r2SCAN+rVV10 run on hexagonal VHI [#194] finished: density of states within about 0.2 eV of the Fermi level = 0.812 states/eV per atom, spin polarisation near the Fermi level = 100 %, largest spin moment on one atom = 2.606 μB
DFT-r2SCAN run on hexagonal WC, -3% (0001) biaxial strain finished: density of states within about 0.2 eV of the Fermi level = 0.139 states/eV per atom
DFT-r2SCAN run on trigonal Sr2In2GaPb [#156] finished: density of states within about 0.2 eV of the Fermi level = 0.488 states/eV per atom
DFT-r2SCAN run on rhombohedral ordered Hf0.2Zr0.8N [#166] finished: density of states within about 0.2 eV of the Fermi level = 0.335 states/eV per atom
PW91 run on Nb, 16 GPa finished: density of states within about 0.2 eV of the Fermi level = 1.426 states/eV per atom, mean Fermi velocity = 5.905 10⁵ m/s
DFT-PBE run on hexagonal Nb4VC2N3 [#187] finished: density of states within about 0.2 eV of the Fermi level = 0.483 states/eV per atom
DFT (LDA) run on orthorhombic Si3GeSn2 [#44], +1% (001) biaxial strain (remark: doubtful) finished: density of states within about 0.2 eV of the Fermi level = 0.044 states/eV per atom
TPSS run on RuFe3Pb4 [R3], on the lattice of RuFe3Sn4 finished: density of states within about 0.2 eV of the Fermi level = 0.810 states/eV per atom, spin polarisation near the Fermi level = -53.94 %, largest spin moment on one atom = 1.809 μB
DFT-PBEsol run on ScCo3C [Pm-3m] (remark: doubtful) finished: density of states within about 0.2 eV of the Fermi level = 0.371 states/eV per atom
DFT (LDA) run on TiTa2NbC4 [Cmmm], +1.6% biaxial strain in the (001) plane, other dimensions held finished: density of states within about 0.2 eV of the Fermi level = 0.329 states/eV per atom, energy relative to the unstrained cell = 12.90 meV/atom, mean in-plane stress, positive in tension = 11.99 GPa
WC run on Ti2Mo2CN3 [P3m1] (remark: doubtful) finished: density of states within about 0.2 eV of the Fermi level = 0.607 states/eV per atom, spin polarisation near the Fermi level = -13.57 %, largest spin moment on one atom = 0.354 μB
DFT-r2SCAN run on orthorhombic NiCu3 [#65] finished: density of states within about 0.2 eV of the Fermi level = 0.484 states/eV per atom, mean Fermi velocity = 5.778 10⁵ m/s